Crystal & Space group & System & Functional & a-axis length [Å] & Lattice parameter c [Å] & ρ_calc [g/cm3] & Mean nearest-neighbor separation [Å] & Shortest Se–neighbor distance in the first coordination shell [Å] & Largest Se–ligand distance in the first coordination shell [Å] \\
\hline
ordered GaTe0.5Se0.5 & R3m & ε_biax = -1% in the (0001) plane & PBE+D3(BJ) & 3.899 & 24.48 & 5.348 & 2.511 & 2.521 & 2.521 \\